formula	symmetry	case	method	remark	result
diopside (calcium magnesium metasilicate)	C2/c	+2% (001) biaxial strain	PBE+D3(BJ)	-	hole effective mass (harmonic mean over directions) 2.019 m_e
In2Sb2S3Se3	R3m	at 1 GPa	optB88-vdW	-	hole effective mass (harmonic mean over directions) 0.550 m_e
monoclinic sodium carbonate	-	+1% (010) biaxial strain	GLLB-SC	doubtful	hole effective mass (harmonic mean over directions) 3.445 m_e
CdZn2Te3	C2221	-	revPBE+D3	-	hole effective mass (harmonic mean over directions) 0.199 m_e; arithmetic mean of the Voigt and Reuss shear moduli 15.90 GPa; Hill-averaged Young's modulus 42.90 GPa; Poisson's ratio (Hill) 0.349; longitudinal acoustic velocity (polycrystalline average) 3.500 km/s
In₂Al₃BN₆	Cm	-	DFT-LDA	doubtful	hole effective mass (harmonic mean over directions) 0.672 m_e
Ge₂SbScS₅	P3m1	-	DFT-LDA	-	hole effective mass (harmonic mean over directions) 0.513 m_e
ordered W₀.₅Mo₀.₅Te₂	-	2D form	DFT (PBE)	-	hole effective mass (harmonic mean over directions) 0.518 m_e
STO	Pm3̄m	keeping the SrHfO₃ lattice	r2SCAN meta-GGA	doubtful	hole effective mass (harmonic mean over directions) 1.301 m_e
orthorhombic tridymite (silica)	C222₁	-	revPBE	doubtful	hole effective mass (harmonic mean over directions) 2.401 m_e
Mg2CdZnSe4	P3m1	-	r2SCAN meta-GGA	-	hole effective mass (harmonic mean over directions) 0.474 m_e
ordered AgTa₀.₅Nb₀.₅O₃	R3̄	-	DFT-LDA	-	hole effective mass (harmonic mean over directions) 1.721 m_e
ordered Mg₀.₅Cd₀.₂₅Zn₀.₂₅O	P4mm	-	DFT (PBEsol)	-	hole effective mass (harmonic mean over directions) 0.655 m_e; arithmetic mean of the Voigt and Reuss shear moduli 69.82 GPa; Hill-averaged Young's modulus 182.3 GPa; stiffness matrix element C11 273.9 GPa; stiffness matrix element C12 92.34 GPa